Relaxed structures from a DFT study of an O vacancy holding one H in amorphous SnO2

They can include metastable forms and reference structures, such as a clean host or a free molecule. Learned potentials proposed many of the starting structures, and made any amorphous part.

A periodic cell (HO103Sn52, charge +1), relaxed in r2SCAN:
156
Lattice="12.7492 0 0 0 12.7492 0 0 0 12.7492" pbc="T T T"
O 9.744 5.976 0.114
O 1.831 7.734 0.193
O 6.831 0.954 0.426
Sn 1.147 1.32 0.438
O 5.848 7.593 0.433
Sn 10.304 2.07 0.469
Sn 8.801 7.773 0.512
O 6.029 4.592 0.609
O 8.621 3.281 0.738
Sn 4.081 3.836 0.658
O 0.043 5.969 0.746
O 3.05 2.136 0.829
Sn 12.176 10.039 0.804
O 1.539 10.292 0.919
O 11.92 0.895 1.085
O 0.615 3.128 1.367
O 6.132 11.531 1.38
Sn 1.941 6.146 1.535
O 3.782 9.324 1.517
O 7.784 9.376 1.472
Sn 5.784 9.32 1.657
O 3.882 5.542 1.799
O 7.862 6.385 1.785
H 5.337 12.002 1.792
O 1.819 0.199 1.929
O 9.514 0.833 1.88
O 10.127 8.317 1.862
O 10.685 10.976 1.869
O 10.761 3.494 1.998
Sn 9.227 4.871 1.973
Sn 5.86 6.093 1.962
Sn 7.655 0.223 2.09
Sn 3.971 0.979 2.206
O 5.119 2.732 2.339
O 0.043 9.173 2.594
Sn 2.131 9.406 2.717
Sn 11.161 12.711 2.782
Sn 9.253 9.731 2.931
Sn 12.42 3.514 3.068
O 2.166 7.381 3.07
O 5.663 7.769 3.073
O 0.774 5.161 3.173
O 8.258 3.61 3.299
O 8.409 11.585 3.362
O 5.839 10.243 3.499
O 3.076 11.421 3.599
O 9.886 5.634 3.719
O 7.114 1.097 3.796
O 12.625 1.504 3.846
O 5.708 5.093 3.791
O 12.618 11.621 3.818
Sn 1.495 0.045 3.888
Sn 6.389 3.137 3.872
O 2.931 1.522 3.958
O 10.257 0.475 4.53
O 8.203 8.848 4.468
Sn 12.414 9.597 4.538
O 10.449 9.901 4.572
O 1.751 9.569 4.704
Sn 4.713 11.351 4.745
O 11.441 3.585 4.799
O 2.837 4.662 4.825
Sn 1.424 6.127 4.824
Sn 6.253 8.64 4.84
Sn 9.346 4.262 5.035
O 12.71 7.582 5.043
Sn 8.342 12.723 5.198
O 5.135 2.518 5.42
Sn 4.478 5.588 5.373
O 7.33 3.929 5.605
O 3.028 7.086 5.646
O 4.565 9.565 5.6
O 6.58 11.579 5.644
Sn 11.48 1.712 5.677
O 1.612 0.329 5.886
Sn 3.337 1.652 5.912
O 9.538 2.395 6.043
O 5.726 7.045 5.969
Sn 9.12 9.495 6.275
O 4.362 12.669 6.251
Sn 2.851 8.926 6.431
O 10.285 7.841 6.5
O 12.463 9.855 6.55
O 7.391 1.153 6.626
O 0.441 5.668 6.648
O 9.127 11.45 6.573
O 7.096 9.073 6.735
O 11.897 0.067 6.923
O 9.822 4.962 6.946
Sn 12.411 7.74 7.035
Sn 6.313 3.008 7.063
O 4.881 4.607 7.114
O 2.586 2.826 7.218
O 2.601 10.686 7.235
Sn 0.94 11.674 7.325
O 11.756 2.78 7.416
Sn 6.145 12.544 7.394
O 1.512 8.099 7.729
O 7.489 6.351 7.873
Sn 9.696 3.039 7.96
Sn 9.512 6.771 8.046
Sn 6.076 7.815 7.968
O 4.109 8.26 8.074
O 5.308 1.507 8.167
Sn 12.349 4.623 8.151
O 7.777 3.515 8.383
O 11.557 6.587 8.47
O 9.143 8.916 8.477
Sn 3.386 4.081 8.566
O 9.576 1.157 8.73
Sn 11.088 12.507 8.756
O 1.722 0.07 8.853
O 12.499 11.016 8.935
O 7.17 11.887 8.947
O 1.043 3.722 9.127
O 2.856 5.766 9.275
O 5.384 3.85 9.436
O 10.7 4.042 9.373
Sn 2.667 7.687 9.416
Sn 7.082 5.095 9.535
O 6.376 9.23 9.521
Sn 1.23 1.784 9.818
Sn 8.206 10.043 9.85
O 9.698 11.484 9.796
O 3.149 2.526 9.891
O 9.028 6.191 9.901
O 5.903 6.676 9.907
O 12.208 0.737 10.068
Sn 4.995 1.859 10.181
Sn 8.451 0.349 10.266
O 0.932 7.936 10.263
O 6.988 1.675 10.596
Sn 0.804 11.624 10.627
O 2.295 10.312 10.751
O 4.68 0.006 10.883
O 12.123 5.597 11.01
O 8.005 4.255 11.108
Sn 10.072 4.963 11.11
O 3.852 8.102 11.055
Sn 5.885 8.213 11.248
O 7.736 11.444 11.406
O 1.781 0.356 11.548
O 8.001 8.517 11.506
O 0.811 2.597 11.612
O 9.376 1.265 11.709
Sn 0.088 7.291 11.873
O 5.093 2.786 11.976
O 11.086 3.543 12.119
O 12.228 11.314 12.061
Sn 5.952 11.961 12.073
O 5.254 10.026 12.247
Sn 7.074 2.923 12.34
Sn 0.261 4.277 12.395
O 11.489 8.588 12.372
Sn 2.914 9.4 12.364
O 2.311 4.796 12.722

A periodic cell (HO103Sn52, charge +1), relaxed in HSE06:
156
Lattice="12.7492 0 0 0 12.7492 0 0 0 12.7492" pbc="T T T"
O 9.704 5.969 0.122
O 1.869 7.681 0.253
O 6.885 0.931 0.402
Sn 1.15 1.309 0.469
Sn 10.306 2.056 0.468
O 5.79 7.595 0.452
Sn 8.713 7.753 0.518
O 6.011 4.585 0.614
O 8.623 3.261 0.715
Sn 4.088 3.783 0.691
O 0.06 5.925 0.754
Sn 12.101 10.023 0.782
O 3.036 2.114 0.873
O 1.456 10.206 0.884
O 11.92 0.904 1.114
O 0.592 3.117 1.369
O 6.135 11.536 1.397
Sn 1.94 6.032 1.544
O 7.722 9.341 1.516
O 3.727 9.363 1.505
Sn 5.729 9.323 1.683
O 3.877 5.482 1.813
O 7.827 6.361 1.779
O 10.092 8.387 1.756
H 5.347 12.015 1.796
O 9.521 0.84 1.898
O 10.678 10.993 1.886
O 1.789 0.182 1.962
O 10.754 3.505 1.972
Sn 9.213 4.861 1.955
Sn 5.828 6.093 1.962
Sn 7.662 0.236 2.086
Sn 3.946 0.945 2.254
O 5.127 2.716 2.338
O 12.703 9.135 2.58
Sn 2.014 9.222 2.602
Sn 11.163 12.717 2.797
Sn 9.236 9.731 2.916
Sn 12.392 3.488 3.062
O 2.133 7.278 3.056
O 5.623 7.76 3.079
O 0.8 5.082 3.212
O 8.247 3.615 3.274
O 8.394 11.58 3.345
O 5.774 10.232 3.532
O 9.858 5.632 3.69
O 3.155 11.642 3.718
O 7.133 1.1 3.785
Sn 6.389 3.143 3.849
O 5.691 5.091 3.792
O 12.617 11.637 3.834
Sn 1.49 0.073 3.926
O 12.595 1.51 3.869
O 2.878 1.614 3.958
O 8.184 8.851 4.448
O 10.239 0.479 4.538
Sn 12.428 9.615 4.525
O 10.451 9.846 4.543
O 1.789 9.592 4.56
O 11.396 3.579 4.769
Sn 1.43 6.08 4.85
Sn 6.235 8.637 4.831
Sn 4.699 11.345 4.846
O 2.864 4.656 4.894
Sn 9.343 4.277 5.02
O 0.025 7.59 5.047
Sn 8.325 12.698 5.17
O 5.166 2.509 5.404
Sn 4.5 5.586 5.397
O 7.344 3.943 5.566
O 3.025 7.092 5.614
Sn 11.441 1.729 5.68
O 4.572 9.551 5.657
O 6.557 11.607 5.666
O 1.606 0.391 5.912
Sn 3.348 1.682 5.889
O 5.727 7.048 5.971
O 9.53 2.434 6.054
Sn 9.113 9.474 6.239
O 4.374 12.717 6.33
Sn 2.822 8.917 6.391
O 10.292 7.855 6.518
O 12.5 9.835 6.521
O 9.113 11.417 6.509
O 7.418 1.156 6.597
O 0.433 5.653 6.641
O 7.1 9.063 6.712
O 11.894 0.107 6.938
O 9.786 4.99 6.928
Sn 6.369 3.007 7.016
Sn 12.421 7.742 7.016
O 4.953 4.586 7.122
O 2.564 10.703 7.103
O 2.672 2.835 7.24
Sn 0.958 11.739 7.344
O 11.739 2.826 7.388
Sn 6.156 12.599 7.398
O 1.519 8.103 7.728
O 7.494 6.39 7.898
Sn 9.698 3.086 7.957
Sn 9.523 6.776 8.047
Sn 6.082 7.842 7.968
O 4.112 8.252 8.055
O 5.401 1.573 8.198
Sn 12.38 4.618 8.166
O 7.774 3.556 8.368
O 11.575 6.586 8.442
O 9.12 8.935 8.463
Sn 3.482 4.056 8.58
O 9.596 1.21 8.753
Sn 11.104 12.557 8.771
O 1.745 0.079 8.876
O 12.512 11.063 8.921
O 7.189 11.918 8.918
O 1.029 3.677 9.143
O 2.828 5.737 9.155
O 10.704 4.082 9.362
Sn 2.705 7.643 9.383
O 5.385 3.897 9.529
Sn 7.082 5.123 9.537
O 6.374 9.244 9.518
O 9.691 11.518 9.74
Sn 8.175 10.111 9.763
Sn 1.271 1.779 9.851
O 3.19 2.51 9.896
O 9.048 6.194 9.893
O 5.91 6.705 9.908
O 12.246 0.74 10.072
Sn 5.043 1.869 10.201
Sn 8.477 0.373 10.281
O 1.036 7.895 10.324
O 7.043 1.719 10.616
Sn 0.774 11.634 10.653
O 2.272 10.346 10.784
O 4.769 0.011 10.866
O 12.131 5.594 11.038
O 3.86 8.126 11.029
O 7.996 4.286 11.11
Sn 10.072 4.979 11.116
Sn 5.888 8.23 11.262
O 7.735 11.44 11.357
O 7.955 8.484 11.533
O 1.765 0.344 11.579
O 0.817 2.576 11.634
O 9.493 1.149 11.72
Sn 0.14 7.258 11.9
O 5.099 2.741 12.015
O 11.068 3.536 12.105
O 12.184 11.307 12.054
Sn 5.979 11.946 12.097
Sn 7.06 2.959 12.348
O 11.554 8.562 12.332
Sn 2.88 9.367 12.34
O 5.268 10.027 12.267
Sn 0.24 4.244 12.393
O 2.313 4.737 12.733

A periodic cell (HO103Sn52, charge +1), relaxed in r2SCAN:
156
Lattice="12.7492 0 0 0 12.7492 0 0 0 12.7492" pbc="T T T"
O 9.793 5.928 0.147
O 1.865 7.703 0.335
Sn 4.052 3.765 0.397
O 5.783 7.561 0.446
Sn 10.245 2.075 0.544
O 5.942 4.499 0.52
Sn 8.767 7.682 0.508
O 6.772 1.017 0.55
Sn 1.058 1.257 0.623
O 8.631 3.361 0.727
O 0.1 5.817 0.721
Sn 12.152 10.078 0.684
O 1.501 10.253 0.741
O 3.049 2.079 0.899
O 11.839 0.867 1.26
O 6.24 11.408 1.282
O 0.643 3.109 1.387
Sn 1.936 6.009 1.55
O 7.803 9.207 1.539
O 3.772 9.404 1.536
O 7.796 6.27 1.719
Sn 5.798 9.406 1.666
O 10.596 10.842 1.725
O 9.327 0.79 1.813
O 3.816 5.347 1.76
O 10.139 8.135 1.847
Sn 5.789 6.055 1.886
O 10.792 3.501 2.018
Sn 9.223 4.851 2.014
Sn 7.492 0 2.112
O 1.889 0.178 2.122
O 5.217 2.556 2.366
Sn 3.788 1.22 2.526
O 12.712 9.18 2.509
Sn 2.011 9.266 2.467
Sn 10.737 12.527 2.801
Sn 9.293 9.552 2.934
Sn 12.43 3.484 3.123
O 2.164 7.337 3.061
O 5.612 7.746 3.051
O 0.776 5.141 3.221
O 4.242 12.2 3.208
O 8.364 3.479 3.336
O 8.684 11.553 3.38
O 6.164 10.216 3.569
O 5.736 5.035 3.71
Sn 6.481 3.075 3.842
O 9.791 5.681 3.754
O 12.351 11.787 3.787
O 7.098 0.926 3.897
Sn 1.343 0.014 4.035
O 0.025 1.656 4.092
O 1.811 10.448 4.12
O 2.76 1.612 4.187
Sn 12.497 9.801 4.444
O 8.309 8.698 4.519
O 10.522 9.816 4.541
O 10.191 0.63 4.56
O 11.363 3.619 4.818
O 2.886 4.742 4.826
Sn 1.488 6.19 4.816
Sn 6.319 8.574 4.796
Sn 5.104 11.448 4.776
O 0.29 7.866 5.038
Sn 9.386 4.288 5.09
O 5.154 2.571 5.326
Sn 4.561 5.601 5.321
Sn 8.365 0.03 5.39
O 4.578 9.621 5.451
O 7.375 4.006 5.565
O 3.092 7.19 5.606
Sn 11.48 1.747 5.729
O 6.746 11.575 5.916
O 1.687 0.191 5.984
O 5.779 7.038 5.97
Sn 3.446 1.637 6.095
O 9.51 2.393 6.159
Sn 9.162 9.502 6.279
O 4.444 12.641 6.285
O 0.355 5.77 6.541
O 12.659 10.001 6.452
O 10.422 7.905 6.554
Sn 3.075 8.923 6.584
O 9.393 11.451 6.563
O 7.132 9.066 6.709
O 7.311 1.157 6.831
O 11.946 0.121 6.997
Sn 6.383 3.041 6.971
O 9.947 4.991 7.01
Sn 12.488 7.82 6.994
O 4.969 4.652 7.076
O 2.46 2.888 7.221
O 2.687 10.665 7.302
Sn 0.98 11.613 7.364
O 11.798 2.808 7.451
Sn 6.025 12.548 7.71
O 1.564 8.152 7.774
O 4.997 1.908 7.89
O 7.593 6.358 7.876
Sn 6.195 7.809 7.989
Sn 9.701 3.01 8.059
Sn 12.284 4.705 8.097
Sn 9.6 6.821 8.123
O 4.202 8.186 8.121
O 7.779 3.558 8.36
Sn 3.558 4.044 8.494
O 11.656 6.67 8.507
O 9.157 8.919 8.494
O 9.628 1.143 8.844
O 7.579 11.793 8.771
Sn 11.062 12.432 8.769
O 2.684 5.684 8.941
O 12.524 10.959 8.93
O 1.758 0.063 8.957
O 0.811 3.818 9.316
O 10.686 4.062 9.408
Sn 2.683 7.549 9.413
O 5.37 3.922 9.547
O 6.398 9.211 9.52
O 5.04 12.607 9.482
Sn 1.13 1.893 9.624
Sn 7.127 5.089 9.555
O 3.087 2.55 9.873
O 5.938 6.662 9.878
Sn 8.203 10.086 9.865
Sn 4.973 1.806 10.006
O 9.067 6.19 9.956
O 9.816 11.459 10.014
O 12.272 0.67 10.066
Sn 8.421 0.274 10.325
O 6.961 1.655 10.445
O 1.058 7.937 10.413
Sn 0.835 11.621 10.589
O 2.396 10.393 10.741
O 12.118 5.57 11.038
O 3.841 7.939 11.027
O 8.018 4.2 11.108
Sn 10.062 4.905 11.168
Sn 5.898 8.176 11.253
O 7.547 11.443 11.365
O 7.985 8.464 11.53
O 0.869 2.338 11.641
O 9.149 1.423 11.767
O 1.946 0.109 11.905
O 5.074 2.559 11.892
Sn 0.115 7.223 11.941
O 12.245 11.455 12.032
O 11.133 3.427 12.092
Sn 5.663 11.992 12.09
H 2.824 12.483 12.079
O 5.142 9.878 12.198
Sn 7.145 2.744 12.286
Sn 0.306 4.142 12.256
O 11.539 8.586 12.3
Sn 2.995 9.331 12.288
O 2.314 4.723 12.541

A periodic cell (HO103Sn52, charge +1), relaxed in HSE06:
156
Lattice="12.7492 0 0 0 12.7492 0 0 0 12.7492" pbc="T T T"
O 9.771 5.9 0.149
O 1.906 7.669 0.301
Sn 4.048 3.747 0.439
Sn 10.245 2.055 0.537
O 5.747 7.548 0.463
Sn 8.735 7.648 0.524
O 6.773 1.05 0.568
Sn 1.047 1.257 0.649
O 5.934 4.475 0.554
O 8.637 3.337 0.708
O 0.122 5.829 0.739
Sn 12.16 10.065 0.688
O 1.503 10.209 0.744
O 3.042 2.062 0.917
O 11.838 0.86 1.264
O 6.304 11.388 1.253
O 0.625 3.097 1.418
O 3.77 9.413 1.549
Sn 1.952 6.016 1.555
O 7.783 9.162 1.574
O 7.78 6.234 1.711
Sn 5.795 9.401 1.671
O 10.615 10.835 1.733
O 9.332 0.774 1.806
O 3.822 5.352 1.767
O 10.126 8.146 1.81
Sn 5.78 6.058 1.898
O 10.785 3.49 2.013
Sn 9.21 4.822 1.999
Sn 7.492 0.008 2.096
O 1.865 0.195 2.165
O 5.168 2.574 2.387
O 12.718 9.201 2.522
Sn 2.01 9.283 2.48
Sn 3.762 1.224 2.551
Sn 10.717 12.514 2.806
Sn 9.294 9.541 2.92
O 2.144 7.351 3.048
Sn 12.406 3.504 3.135
O 5.614 7.742 3.061
O 0.783 5.135 3.235
O 4.331 12.239 3.178
O 8.332 3.482 3.318
O 8.683 11.543 3.357
O 6.122 10.21 3.573
O 5.719 5.038 3.716
O 9.77 5.658 3.727
Sn 6.466 3.083 3.828
O 12.319 11.796 3.816
O 7.111 0.926 3.867
Sn 1.288 0.041 4.063
O 0.003 1.681 4.122
O 1.794 10.466 4.108
O 2.749 1.59 4.212
O 8.291 8.711 4.506
O 10.526 9.768 4.521
Sn 12.495 9.802 4.452
O 10.164 0.631 4.558
O 11.33 3.621 4.806
O 2.894 4.777 4.825
Sn 1.49 6.202 4.814
Sn 6.307 8.582 4.796
Sn 5.064 11.44 4.777
O 0.287 7.865 5.046
Sn 9.369 4.297 5.082
O 5.172 2.551 5.313
Sn 4.563 5.619 5.323
Sn 8.332 12.746 5.345
O 7.371 4.015 5.542
O 4.561 9.626 5.463
O 3.086 7.214 5.592
Sn 11.435 1.756 5.729
O 6.695 11.594 5.904
O 1.665 0.174 5.993
O 5.767 7.054 5.972
Sn 3.467 1.646 6.087
O 9.499 2.43 6.158
Sn 9.157 9.477 6.249
O 4.42 12.648 6.28
O 0.365 5.766 6.538
O 12.665 9.996 6.455
O 9.339 11.414 6.479
O 10.429 7.916 6.58
Sn 3.078 8.917 6.608
O 7.131 9.058 6.699
O 7.318 1.161 6.782
Sn 6.406 3.047 6.946
O 11.917 0.147 7.019
O 4.982 4.639 7.048
O 9.909 5.011 6.994
Sn 12.5 7.806 6.994
O 2.513 2.903 7.193
O 2.655 10.649 7.308
O 11.771 2.842 7.42
Sn 0.967 11.614 7.374
Sn 6.024 12.591 7.678
O 1.575 8.123 7.776
O 5.039 1.924 7.877
O 7.594 6.376 7.891
Sn 9.703 3.045 8.048
Sn 6.205 7.818 7.995
Sn 12.305 4.696 8.093
Sn 9.604 6.815 8.119
O 4.213 8.178 8.124
O 7.78 3.57 8.347
Sn 3.592 4.031 8.476
O 11.659 6.648 8.483
O 9.139 8.924 8.482
O 7.575 11.842 8.739
Sn 11.098 12.511 8.822
O 9.638 1.188 8.854
O 2.745 5.666 8.947
O 12.525 11.007 8.945
O 1.74 0.064 8.989
O 0.834 3.786 9.268
O 10.699 4.076 9.399
Sn 2.707 7.522 9.414
O 5.058 12.644 9.441
O 5.388 3.921 9.53
O 6.419 9.2 9.528
Sn 7.139 5.093 9.555
Sn 1.162 1.895 9.68
O 3.117 2.535 9.843
Sn 8.189 10.143 9.779
O 9.084 6.163 9.939
O 5.959 6.663 9.884
Sn 5.005 1.821 10.001
O 9.81 11.492 9.962
O 12.296 0.708 10.114
Sn 8.428 0.293 10.32
O 1.073 7.868 10.387
O 6.973 1.665 10.491
Sn 0.853 11.61 10.605
O 2.383 10.37 10.773
O 3.862 7.956 11.009
O 8.014 4.2 11.107
O 12.133 5.549 11.078
Sn 10.072 4.897 11.169
Sn 5.917 8.164 11.269
O 7.552 11.433 11.308
O 7.962 8.396 11.57
O 0.897 2.364 11.677
O 9.209 1.361 11.767
O 1.924 0.097 11.944
O 5.056 2.589 11.884
Sn 0.153 7.207 11.939
O 12.263 11.427 12.031
O 11.134 3.421 12.103
Sn 5.674 11.973 12.083
H 2.845 12.577 12.067
O 5.15 9.857 12.217
Sn 7.109 2.776 12.31
Sn 0.293 4.141 12.317
O 11.602 8.572 12.305
Sn 3.015 9.314 12.301
O 2.312 4.696 12.597

A periodic cell (HO103Sn52, charge +1), relaxed in r2SCAN:
156
Lattice="12.7492 0 0 0 12.7492 0 0 0 12.7492" pbc="T T T"
O 9.717 5.969 0.193
O 6.892 0.977 0.429
Sn 1.118 1.2 0.435
Sn 4.088 3.842 0.41
Sn 10.254 2.084 0.535
O 1.768 7.639 0.532
O 5.773 7.571 0.471
Sn 8.696 7.749 0.557
O 5.979 4.56 0.653
O 1.189 10.226 0.686
O 3.143 2.076 0.769
O 8.598 3.325 0.791
O 0.042 5.71 0.767
Sn 11.786 9.887 0.772
O 11.879 0.871 1.063
O 0.685 3.037 1.307
O 3.674 9.543 1.403
O 6.052 11.663 1.503
Sn 1.897 5.898 1.61
O 7.713 9.294 1.603
O 10.135 8.528 1.689
Sn 5.683 9.439 1.652
O 3.804 5.307 1.837
O 7.808 6.375 1.846
O 9.425 0.827 1.905
O 1.949 0.195 2.006
O 10.77 3.507 2.003
Sn 9.196 4.87 2.019
Sn 5.778 6.08 1.961
O 10.587 11.036 1.971
Sn 7.541 0.157 2.173
Sn 1.898 9.015 2.19
O 5.292 2.437 2.437
Sn 3.695 1.31 2.519
O 12.601 9.007 2.505
Sn 11.117 0.041 2.814
Sn 12.441 3.431 3.036
Sn 9.209 9.776 2.983
O 2.169 7.238 3.121
O 5.523 7.756 3.082
O 0.802 5.051 3.235
O 8.309 3.577 3.387
O 8.413 11.6 3.502
O 3.863 12.265 3.528
O 6.01 10.191 3.56
O 9.837 5.698 3.742
O 12.5 1.511 3.777
O 5.707 5.033 3.789
O 12.535 11.685 3.765
O 7.129 1.055 3.926
Sn 1.699 12.272 3.87
Sn 6.448 3.089 3.985
O 1.869 10.18 3.954
O 2.614 1.789 4.1
Sn 12.48 9.699 4.402
O 8.287 8.762 4.515
O 10.241 0.529 4.586
O 10.484 9.894 4.609
O 11.459 3.671 4.789
Sn 1.473 6.154 4.834
Sn 6.313 8.553 4.811
Sn 5.054 11.379 4.823
O 2.877 4.729 4.856
Sn 9.38 4.316 5.084
O 0.21 7.772 5.053
Sn 8.423 0.061 5.306
Sn 4.527 5.612 5.386
O 5.131 2.483 5.489
Sn 11.527 1.801 5.64
O 4.649 9.588 5.598
O 7.334 3.956 5.68
O 3.069 7.165 5.675
O 1.757 0.085 5.773
O 6.822 11.562 5.821
Sn 3.323 1.561 5.968
O 5.778 7.042 6.019
O 9.577 2.45 6.081
Sn 9.181 9.52 6.318
O 4.494 12.622 6.316
O 12.737 9.963 6.391
O 0.451 5.768 6.627
O 10.428 7.932 6.581
Sn 3.067 8.894 6.633
O 7.434 1.201 6.728
O 7.171 9.07 6.734
O 12.009 0.164 6.798
O 9.414 11.506 6.755
O 9.903 5.029 6.987
Sn 12.524 7.827 7.038
O 4.865 4.633 7.115
O 2.583 2.825 7.223
Sn 6.295 3.064 7.159
O 2.697 10.686 7.202
Sn 1.002 11.654 7.332
O 11.816 2.841 7.421
Sn 6.2 12.587 7.505
O 7.556 6.388 7.939
O 1.585 8.163 7.855
Sn 9.731 3.056 8.002
Sn 6.186 7.861 8.04
Sn 12.331 4.709 8.137
Sn 9.6 6.832 8.127
O 5.263 1.519 8.165
O 4.213 8.26 8.195
O 7.832 3.585 8.403
Sn 10.879 12.336 8.359
O 11.644 6.66 8.498
O 9.159 8.918 8.54
O 1.84 0.277 8.553
Sn 3.39 4.091 8.58
O 9.588 1.151 8.705
O 12.372 10.975 8.757
O 7.263 11.863 8.965
O 1.048 3.816 9.131
O 3.091 5.813 9.341
O 5.438 3.831 9.367
O 10.73 4.067 9.398
Sn 1.135 1.8 9.569
Sn 7.116 5.132 9.585
Sn 2.709 7.713 9.57
O 6.423 9.255 9.57
O 12.162 0.586 9.824
O 9.739 11.47 9.795
O 3.125 2.52 9.907
O 9.087 6.214 9.96
O 5.92 6.71 9.989
Sn 8.251 10.03 9.982
Sn 4.981 1.811 10.16
Sn 8.503 0.333 10.272
O 7.009 1.663 10.448
O 0.976 7.56 10.353
O 1.722 10.242 10.542
Sn 0.217 11.567 10.695
O 4.826 12.702 10.859
O 8.04 4.277 11.137
O 12.124 5.538 11.05
O 3.787 8.548 11.093
Sn 10.107 4.972 11.176
Sn 5.834 8.269 11.317
O 0.843 2.389 11.502
O 8.008 8.499 11.545
O 7.809 11.507 11.457
O 9.196 1.498 11.716
O 1.527 12.676 11.757
O 5.213 2.782 11.894
Sn 0.16 7.181 12.034
O 11.604 11.207 12.05
O 11.102 3.453 12.099
Sn 7.243 2.769 12.224
O 11.457 8.423 12.223
Sn 2.855 10.209 12.164
Sn 6.014 12.003 12.24
Sn 0.301 4.122 12.256
O 5.608 10.018 12.342
H 3.668 11.663 12.543
O 2.325 4.735 12.562

A periodic cell (HO103Sn52, charge +1), relaxed in HSE06:
156
Lattice="12.7492 0 0 0 12.7492 0 0 0 12.7492" pbc="T T T"
O 9.669 5.99 0.189
O 6.946 0.962 0.413
Sn 1.112 1.25 0.425
O 1.87 7.867 0.434
Sn 10.289 2.119 0.519
Sn 4.143 3.827 0.52
O 5.781 7.588 0.484
Sn 8.661 7.763 0.561
O 6.004 4.58 0.727
O 0.179 5.908 0.693
O 3.12 2.079 0.78
O 8.637 3.35 0.751
Sn 11.795 9.882 0.838
O 1.138 10.341 0.848
O 11.898 0.906 1.067
O 0.653 3.095 1.308
O 3.67 9.564 1.472
O 6.077 11.67 1.491
Sn 1.981 6.02 1.551
O 10.13 8.578 1.623
O 7.71 9.298 1.627
Sn 5.685 9.452 1.667
O 9.453 0.843 1.873
O 3.841 5.383 1.869
O 7.816 6.406 1.865
O 1.907 0.229 2.001
O 10.783 3.553 1.992
Sn 9.196 4.893 1.997
Sn 5.797 6.108 2.002
O 10.604 11.044 2.028
Sn 7.576 0.159 2.143
Sn 1.879 9.134 2.309
O 5.206 2.494 2.405
Sn 3.659 1.308 2.52
O 12.588 9.008 2.593
Sn 11.112 0.073 2.813
Sn 12.446 3.485 3.041
Sn 9.216 9.768 2.983
O 2.153 7.304 3.083
O 5.546 7.777 3.095
O 0.835 5.099 3.206
O 8.285 3.614 3.323
O 8.4 11.588 3.464
O 3.822 12.301 3.55
O 5.942 10.204 3.572
O 9.826 5.702 3.724
O 12.484 1.546 3.788
O 5.681 5.037 3.826
O 12.495 11.723 3.818
O 7.152 1.075 3.858
Sn 6.443 3.102 3.914
Sn 1.628 12.362 3.88
O 1.84 10.271 4.02
O 2.576 1.776 4.096
O 8.248 8.788 4.507
Sn 12.457 9.737 4.461
O 10.206 0.564 4.569
O 10.473 9.829 4.604
O 11.436 3.683 4.767
Sn 1.484 6.168 4.825
Sn 6.276 8.574 4.826
Sn 4.968 11.367 4.838
O 2.884 4.756 4.914
Sn 9.372 4.327 5.051
O 0.262 7.812 5.094
Sn 8.398 12.731 5.25
O 5.17 2.37 5.401
Sn 4.539 5.583 5.469
Sn 11.479 1.823 5.637
O 7.362 3.919 5.602
O 4.595 9.583 5.603
O 3.047 7.206 5.657
O 1.745 0.088 5.79
O 6.728 11.579 5.783
Sn 3.339 1.533 5.935
O 5.746 7.052 6.04
O 9.567 2.501 6.084
Sn 9.16 9.498 6.3
O 12.714 9.977 6.444
O 4.454 12.607 6.364
O 0.42 5.764 6.609
O 10.43 7.939 6.621
O 9.295 11.458 6.623
O 7.463 1.15 6.684
Sn 3.033 8.887 6.671
O 7.149 9.065 6.724
O 11.965 0.188 6.833
Sn 6.384 2.953 7.034
O 9.823 5.061 6.963
Sn 12.533 7.79 7.048
O 4.997 4.456 7.079
O 2.641 2.784 7.182
O 2.651 10.666 7.238
Sn 0.987 11.667 7.341
O 11.786 2.891 7.389
Sn 6.199 12.579 7.487
Sn 9.726 3.137 7.986
O 7.542 6.4 7.961
Sn 6.197 7.874 8.045
O 1.556 8.177 7.966
Sn 9.602 6.816 8.132
O 5.354 1.539 8.2
Sn 12.412 4.681 8.174
O 4.245 8.331 8.194
O 7.786 3.575 8.374
Sn 3.46 3.969 8.543
O 3.176 5.842 8.505
O 11.668 6.642 8.505
O 9.135 8.924 8.535
Sn 11 12.513 8.522
O 1.791 0.267 8.575
O 9.595 1.227 8.724
O 12.414 11.048 8.84
O 7.239 11.881 8.967
O 1.085 3.726 9.142
O 10.741 4.115 9.38
O 5.357 3.881 9.525
Sn 2.837 7.495 9.47
Sn 7.06 5.11 9.56
O 6.441 9.251 9.577
Sn 1.188 1.712 9.736
O 9.736 11.523 9.741
O 3.16 2.452 9.907
O 9.078 6.218 9.949
Sn 8.248 10.064 9.935
O 12.154 0.624 9.962
O 5.898 6.713 9.982
Sn 5.024 1.83 10.215
Sn 8.512 0.358 10.264
O 7.03 1.671 10.464
O 1.495 6.685 10.553
Sn 0.19 11.455 10.81
O 1.24 9.714 10.864
O 4.817 0 10.977
O 3.824 8.399 11.016
O 8.027 4.281 11.101
O 12.048 5.623 11.105
Sn 10.095 5.006 11.174
Sn 5.867 8.268 11.322
O 7.827 11.507 11.419
O 1.465 0.048 11.608
O 0.883 2.5 11.566
O 8.004 8.51 11.553
O 9.226 1.505 11.71
Sn 0.266 7.314 11.872
H 3.425 11.259 11.928
O 5.253 2.772 11.976
O 11.127 3.508 12.103
O 11.557 11.235 12.146
Sn 7.281 2.766 12.219
O 11.553 8.47 12.203
Sn 2.717 9.756 12.237
Sn 6.053 11.974 12.242
Sn 0.314 4.238 12.287
O 5.617 10.007 12.363
O 2.396 4.731 12.647
